First-principles data

## LaBiAl₂O₆ [P3̄m1, no. 164]
PBE results
mh* (harmonic average over directions): 2.030 m_e

## wurtzite GaP
r2SCAN results
mh* (harmonic average over directions): 0.284 m_e
measured: GaP (phase not stated): hole mass 0.6 m_e (4 K)

## HfWO5 [I4mm]
PBEsol results
remark: doubtful
mh* (harmonic average over directions): 1.479 m_e

## Li₆CdCl₈ [Fm3̄m, no. 225]
PBE results
remark: doubtful
mh* (harmonic average over directions): 1.549 m_e

## HfSn₅N₈ [F4̄3m, no. 216]
PBEsol results
remark: doubtful
mh* (harmonic average over directions): 0.878 m_e

## Mg4GeSiO8 [P3m1], +0.8% uniaxial strain along [0001]
WC results
mh* (harmonic average over directions): 3.839 m_e

## Pb₂SnTiO₆ [Fm3̄m, no. 225]
LDA results
mh* (harmonic average over directions): 0.498 m_e
ΔE relative to P4mm: 16.67 meV atom⁻¹

## BaSrTi2O6 [P4/mmm], +0.75% biaxial strain in the (100) plane
PBE results
remark: doubtful
mh* (harmonic average over directions): 1.121 m_e

## Cs₄WSeO₆ [P3, no. 143]
PBE results
mh* (harmonic average over directions): 1.866 m_e

## ordered YSc₀.₅Ga₀.₅N₂ [R3̄m, no. 166]
TPSS results
mh* (harmonic average over directions): 0.555 m_e

## Pb₂ZrSnO₆ [Fm3̄m, no. 225]
PBE results
remark: doubtful
mh* (harmonic average over directions): 1.585 m_e

## Mg₃S₂Se [P6̄m2, no. 187]
PBEsol results
mh* (harmonic average over directions): 0.511 m_e

## Sc₂YInO₆ [R3, no. 146], +1.5% biaxial strain in the (0001) plane, other dimensions held
r2SCAN results
remark: doubtful
mh* (harmonic average over directions): 1.421 m_e

## M'-type YTaO₄, +0.8% uniaxial strain along [100]
PBE results
mh* (harmonic average over directions): 2.071 m_e
ΔE vs. the undeformed cell: 0.521 meV atom⁻¹
uniaxial stress σ (positive in tension): 1.790 GPa

## Sr3AsSb [Pm-3m], at 0.5 GPa
revTPSS results
mh* (harmonic average over directions): 0.103 m_e

## InBN₂ [P3m1, no. 156]
PBE results
mh* (harmonic average over directions): 0.393 m_e